Computed values

## La3Pt4Zn4 (space group Immm), r2SCAN structure, axes a < b < c
r2SCAN + Boltzmann transport with a constant mean free path results
remark: this method missed its lab check; the mean Hall coefficient's sign depends on the scattering that is assumed; the bands' parts of the mean Hall coefficient nearly cancel, so unequal scattering could change even its sign; so anisotropic that a polycrystal's value can lie far from the mean
weak-field ordinary Hall coefficient at 295 K with the magnetic field along the a axis: 2.87 ×10⁻¹⁰ m³/C
ordinary low-field Hall coefficient R_H for B ∥ b at 295 K (negative for electrons): -1.61 ×10⁻¹⁰ m³/C
weak-field ordinary Hall constant at 295 K for a c-axis field (positive if hole-like): -1.94 ×10⁻¹⁰ m³/C
orientationally averaged weak-field ordinary Hall coefficient at 295 K: -0.227 ×10⁻¹⁰ m³/C

## gaseous GaMe2(OMe2), name: (dimethyl ether)dimethylgallium
ωB97M-V//ωB97X-D3(BJ) results
remark: not checked against measurements
adiabatic electron affinity (AEA) with the anion as a loose complex of fragments: 0.77 eV

## amorphous SiO2 with 4.1 Si-CH3 per nm², C atom (in C2H4; bonded to 2 H and C, and to C of the surface) of reacted C2H4 (turned into C3H7 (with CH3 from the slab, on Si)), coverage 0.69 per nm²
r2SCAN+rVV10 results
remark: one small patch, and a learned potential made the glass; other products may be lower
C–H bond length: 1.09 Å
bond length d(C-C): 1.54 Å
length of the C–C bond to the surface: 1.52 Å
height above the topmost non-hydrogen atom of the adsorbate-free surface: -0.4 Å

## clean (100) surface of TiN, bis(ethylcyclopentadienyl)ruthenium adsorbed on a full inhibitor layer of 3-hexyne (bound by hexyne → C6H9* + ½ H2; 2.8 per nm²), 1.78 nm² cell
transition-state theory on optB88-vdW//r2SCAN+rVV10 results
remark: not checked against measurements; its electronic state is in doubt; with estimated vibrations
E_a(molecular desorption, 250 °C) in the Arrhenius rate law: 0.81 eV
log10 of the molecular desorption rate constant in s⁻¹ at 150 °C: 8.6
log10 of the molecular desorption rate constant in s⁻¹ at 250 °C: 10.5
log10 of the molecular desorption rate constant in s⁻¹ at 350 °C: 11.7

## Cl2 on θ = 0.5 ML O (threefold hollows, 2×1) on Mo(110), coverage 0.89 per nm², reacted: split into 2 × Cl (on Mo), 1 Cl-Cl bond opened
r2SCAN+rVV10 results
E_c^nl contribution to E_ads: -0.40 eV

## amorphous Al2O3 with 7.2 OH/nm², H2 adsorbed on a full inhibitor layer of isopropanol (bound by iPrOH + OH* → C3H7O* + H2O; 3.6 per nm²), 1.11 nm² cell, gas at 10 Pa
transition-state theory on r2SCAN+rVV10 results
remark: this method missed its lab check on layers' densities and losses; one patch of a glass that a learned potential made; the slab has a lower form
log10(equilibrium coverage) of the molecularly adsorbed species at 250 °C, as a fraction of sites and with reactions neglected: -8.7

## GaN (space group P63mc), cubic stacking band of 4 layers on (0001), both faces together, repeated every 57 Å
HSE06 on r2SCAN geometries results
remark: not checked against measurements
computed bandgap narrowing: 0.185 eV
VBM shift relative to the perfect crystal: 0.096 eV
E_CBM − E_CBM(perfect crystal): -0.090 eV
computed bandgap of the fault-free crystal: 3.214 eV

## ZrO2 with the monoclinic P21/c structure and dual cation substitution by Ga (3.12%) and Nb (3.12%), stress-free, one quasi-random Zr30GaNbO64 cell
DFT-r2SCAN results
average low-frequency dielectric constant at constant strain: 20.6
smallest principal component of the clamped static dielectric tensor: 17.0
intermediate principal static dielectric constant at constant strain: 21.5
maximum principal value of the clamped static dielectric tensor (constant strain): 23.3

## amorphous InGaZnO4 of low density (5.53 g/cm³), Zn atom (bonded to 4 O; 3.97 Å from the defect) at an O vacancy (charge 0; the missing O was bonded to 2 In and 1 Ga; nearest metals Ga at 1.8 Å, In at 1.8 Å, In at 2.7 Å, Ga at 2.9 Å and Zn at 3.3 Å)
HSE06 on r2SCAN geometries results
remark: such values missed their lab check; a learned potential made the glass
⁶⁷Zn quadrupolar coupling constant C_Q: -29.2 MHz

## amorphous 2:2:1 indium-gallium-zinc oxide, Ga atom (bonded to 4 O at 1.81 to 1.88 Å), defect-free, quenched sample 2
LAK on r2SCAN geometries results
remark: such values missed their lab check; a learned potential made the glass
C_Q (e²qQ/h) of ⁷¹Ga: 11.0 MHz

## CC(O)CC(CF3)O adsorbed on Al-terminated θ-CuAl2(001)
RPBE//rev-vdW-DF2 results
remark: the same calculation in rev-vdW-DF2 missed its lab check; the surface itself rearranges
energy of formation from CH4(g), H2O(g), HF(g) and H2(g): 9.48 eV

## gaseous 4-methylamino-3-penten-2-one (Hacnac), C atom (bonded to H and 2 C), isolated molecule
r2SCAN on r2SCAN+rVV10 geometries results
Bader atomic charge q(C) in the electronic ground state: 0.00 e
atoms-in-molecules (AIM) charge on C with the core vacancy present and its charge counted: -1.25 e